| Crystal | Case | Theory | Remark | Result |
|---|---|---|---|---|
| free-standing Hf0.5Zr0.5O2 slab (parent phase: polar orthorhombic Pca21, orientation: (111), cation layers: 5) | polar along c, Hf and Zr ordered in alternate layers, after adsorption of 5 H2O on each face of the 45 Å² cell | one-shot HSE06 on r²SCAN+rVV10 orbitals and geometries | not checked against measurements | ΔE_bulk of the parent phase relative to the m-phase (P21/c) 66.1 meV per cation |
| free-standing ZrO2 slab (parent phase: polar orthorhombic Pca21, orientation: (111), cation layers: 5) | polarized along c, with OH⁻ and H⁺ bound to the positive and negative surfaces respectively, each at a coverage of 2 per 46 Å² | r²SCAN+rVV10 | not checked against measurements | ΔE_bulk of the parent phase relative to the m-phase (P21/c) 34.8 meV per cation |
| free-standing HfO2 slab (parent phase: polar orthorhombic Pca21, orientation: (101), cation layers: 4) | bulk P ∥ c, clean slab | r²SCAN on r²SCAN+rVV10 geometries | not checked against measurements | ΔE_bulk of the parent phase relative to the m-phase (P21/c) 61.7 meV per cation; vacuum level on the side the polarization points toward minus that on the opposite side -1.14 eV |